{"compound": "Zn4GeSi3N8", "space_group": "P-4", "method": "DFT (r2SCAN)", "lattice constant a [Å]": 4.472, "lattice constant c [Å]": 8.413, "density [g/cm³]": 5.236, "mean distance to the nearest neighbour [Å]": 1.827, "shortest distance from N to its first shell of neighbours [Å]": 1.748, "longest distance from N to its first shell of neighbours [Å]": 2.040}
{"compound": "ferroelectric LiTaO3", "space_group": "R3c", "system": "+1.2% biaxial strain in the (11-20) plane", "method": "DFT (PBEsol)", "lattice constant a [Å]": 5.182, "lattice constant c [Å]": 13.94, "density [g/cm³]": 7.318, "mean distance to the nearest neighbour [Å]": 1.947, "shortest distance from Li to its first shell of neighbours [Å]": 2.046, "longest distance from Li to its first shell of neighbours [Å]": 2.305, "experiment": "unstrained LiTaO3 (R3c): a = 5.143, c = 13.756 Å (single crystal), density 7450 kg/m³ (single crystal, trigonal 3m)"}